Simulation summary

| crystal | space group | case | method | remark | formation enthalpy [eV] |
|---|---|---|---|---|---|
| Ca5Zn2Sb | Fmmm | neutral Zn vacancy (site 1 of 2), 32-atom cell, from the pure elements | PBEsol | - | 0.8 |
| trigonal Mo2VSnS8 | P3m1, trigonal | neutral molybdenum vacancy defect (site 2 of 2), 36-atom supercell, referenced to the pure elements | HSE06 | doubtful: it includes the strain energy of another functional's geometry | 6.4 |
| hexagonal Ca3STe2 | P63/mmc, hexagonal | neutral tellurium on the sulfur site, 36-atom supercell, referenced to the pure elements | PET-OMAD-S (machine-learned potential) | - | 0.8 |
| trigonal Mg3CdZn4O8 | P3m1, trigonal | neutral zinc on the magnesium site (site 2 of 3), 48-atom supercell, referenced to the pure elements | HSE06 | doubtful: it includes the strain energy of another functional's geometry | 2.3 |